First-principles data

* Mo2ReS5Se, sheet, -2% uniaxial strain along the shortest lattice vector: GGA-PBEsol (remark: doubtful) work function Φ 4.43 eV